Computed values

Formula & Space group & System & Theory & Remark & Result \\
\hline
GaLi2Pd & F-43m, no. 216 & relaxed using the r2SCAN functional & PBEsol & - & product ρλ of resistivity and mean free path (constant mean free path) 8.27 ×10⁻¹⁶ Ω m² \\
dissociation of adsorbed MoCl4 into adsorbed MoCl3 and Cl on Mo(110) & - & - & harmonic transition-state theory on RPBE//rev-vdW-DF2 & the barrier may be too low, as DFT didn't follow the whole path; it probably has a faster way to split & log10 of the forward rate constant in s⁻¹ (200 °C) 10.7; log10 of the forward rate constant in s⁻¹ (300 °C) 11.0; log10 of the forward rate constant in s⁻¹ (400 °C) 11.2; log10 of the backward rate constant in s⁻¹ (300 °C, per site at unit coverages) 11.4; log10 of the reaction probability per collision from the gas (300 °C) 0.0 \\
m-HfO2(-111) chlorinated to 9.2 Cl per nm² & - & reaction Hf(hfac)* + 3 Cl* → Hf vacancy + HfCl3(hfac)(g) at a top Hf atom (originally bonded to 4 O and 3 Cl), lateral cell area of 1.31 nm² & RPBE//r²SCAN+rVV10 & not checked against measurements; includes the strain of a crowded layer; may include a rearrangement of the surface & desorption energy of the etch product -0.70 eV \\
β-Si3N4(0001) with NH2 and NH coverages of 6.0 and 6.0 nm⁻² & - & etch step (*N)2(*NH)Si(OH) + H2O(g) → (*N)2Si(OH)2···*NH2 (H2O adding across the Si-N back bond (to *NH), with a neighbouring group of the surface as the proton's relay), periodic slab with a lateral area of 1.50 nm² & HSE06-D3(BJ)//r²SCAN+rVV10 with a ωB97M-V cluster correction & r2SCAN+rVV10 missed its lab check on barriers & activation barrier (from the adsorbed state) 2.19 eV; transition-state energy (relative to the separated reactants) 1.67 eV; reverse barrier 0.61 eV \\